First-principles data

gaseous COS, name: carbonyl sulfide
functional: binary-encounter-Bethe (BEB) theory on G0W0 levels//ωB97X-D3(BJ)
remark: not checked against measurements
electron energy at the ionization cross section maximum: 78 eV

vanadium nitride (VN) (space group P$\bar{6}$m2), germanium-on-nitrogen substitution
functional: PBEsol on r2SCAN geometries
remark: not checked against measurements
heat of solution of germanium (references: bulk Ge, N$_2$): 7.71 eV

bare TiO$_2$(110) in the rutile structure, ordered monolayer of the amine C18H39N (R-NH2 → RNH2*, R = octadecyl), packing density 2.61 molecules/nm², 1 per supercell
functional: BEEF-vdW on rev-vdW-DF2 geometries
remark: not checked against measurements; sensitive to the slab's thickness
grafting energy per molecule from the vapour onto the ungrafted surface (favourable when negative): -2.16 eV

interstitial H near the interface of HfO2 on GaAs(110), 0.2 Å into the GaAs from interface 2, the lower (110) face of GaAs against HfO2, bonded to 1 O at charge +1, bonded to 2 Hf at charge -1
functional: r2SCAN
remark: one site in one model; shallow levels aren't counted; its depth differs with its charge
thermodynamically stable charge state for E$_F$ at the GaAs valence band maximum: 1 e
thermodynamically stable charge state at E$_F$ = E$_{CBM}$ in GaAs: -1 e

slab of Pca2_1 Hf$_{0.5}$Zr$_{0.5}$O$_2$(111) in contact on both sides with the (111) surface of short-circuited iridium electrodes, 6 cation planes thick, ordered alloy, fcc Ir strained to fit the film, abrupt single-domain model, polarization counted from cubic fluorite, with 1 O added for each outermost cation at its top interface, polarized toward the top interface
functional: r2SCAN+rVV10
remark: not checked against measurements
electron barrier shift ΔΦ$_e$ at the upper interface (nonstoichiometric minus stoichiometric): 0.89 eV

H-covered Si$_{0.5}$Ge$_{0.5}$(100) surface (2×1, 1 H on each dimer atom), etch step (*Ge)2(*SiH)Ge• + CF3I(g) → (*Ge)2(*SiH)GeI + CF3(g) (the dangling bond taking I from CF3I), 1.22 nm² supercell
functional: r2SCAN+rVV10
remark: not checked against measurements; one random arrangement of the alloy
adsorption energy ΔE$_{ads}$ of the unreacted species (more negative = more strongly bound): -0.34 eV
reaction energy ΔE$_r$ (free reactants → free products): -0.43 eV
energy of the adsorbed products relative to the separated reactants: -0.57 eV
desorption energy of the gas-phase product: 0.14 eV

gallium antimonide (GaSb) (space group F$\bar{4}$3m), uniaxial strain ε$_{zz}$, z ⊥ (111), ε$_{xx}$ = ε$_{yy}$ = ε$_{xy}$ = 0
functional: HSE06 on r2SCAN geometries
remark: on a coarse k-mesh that may miss the band edges
band-gap energy at the highest point of the r2SCAN stress–strain curve: 0.00 eV

niobium nitride (NbN) (space group P$\bar{6}$m2), C trapped at a vacancy of N, C coordination: 6 Nb + 2 N
functional: r2SCAN+rVV10 on rescaled r2SCAN geometries
remark: not checked against measurements
vacancy trapping energy of interstitial carbon neglecting zero-point energy (positive when trapping is favorable): 8.14 eV
vacancy trap binding energy for the carbon interstitial (attraction positive, r2SCAN ZPVE included): 8.17 eV

a-Si:H with 10 at.% H (H$_{12}$Si$_{108}$ model), reaction Si-H + HBr → Si-Br + H2 of one molecule with one Si-H bond, for a typical Si–H bond of 1.5 Å, d(Si–H) = 1.50 Å and d(Si–Si) = 2.38, 2.39, 2.41 Å at the attacked Si, departing H coordinated to 1 Si
functional: rev-vdW-DF2 on r2SCAN+rVV10 geometries
remark: barely checked against measurements; a learned potential made the glass; probably about 0.2 eV too low, to judge by coupled cluster on molecules
activation energy relative to the molecule's lowest-energy state next to the bond: 0.01 eV

amorphous InGaZnO$_4$ with 6.9 OH groups/nm², surface O atom (bonded to Ga, and to Zr of the adsorbate; 0.5 Å below the adsorbate-free surface's top heavy atom) beside the adsorbed product of the step O-Zr(NMe2)3* + H2O → O-Zr(NMe2)2(OH)* + HNMe2 (earlier: Zr(NMe2)4 binds at O-H and loses NMe2 as HNMe2), surface coverage 0.86 nm⁻²
functional: PBEsol ΔSCF on r2SCAN+rVV10 geometries
remark: its lab check passed, but had no case like this; one small patch, and a learned potential made the glass; the surface is metastable, as it has a lower form; the product may have lower forms
O 1s BE (vs. E$_{vac}$ of the adsorbate-free surface, one-point calibration to experiment): 535.11 eV
O 1s core-level shift with respect to the substrate line: 0.46 eV

Zn_4 adsorbed on a 2D h-BN monolayer, most stable cluster geometry obtained, surface reaction not included
functional: rev-vdW-DF2
remark: the same calculation in r2SCAN+rVV10 missed its lab check
average adatom–adatom binding energy per atom of the cluster, isolated-adatom reference (positive = attractive): 0.14 eV
E$_{detach}$ (one atom to an isolated adatom): 0.38 eV
energy per atom relative to the bulk metal: 0.84 eV
cluster binding energy per atom with respect to atoms in vacuum (> 0 if bound): 0.26 eV
fragmentation energy, N → 2 + 2 atoms, both fragments adsorbed: 0.50 eV

Ru(C6H6)(tmm) adsorbed on Ru(0001) precovered with 3.1 tmm per nm², 1.59 nm² cell, tmm: trimethylenemethane
functional: RPBE//rev-vdW-DF2
remark: the same calculation in rev-vdW-DF2 missed its lab check on clean surfaces
E$_{ad}$ (negative = bound): 0.33 eV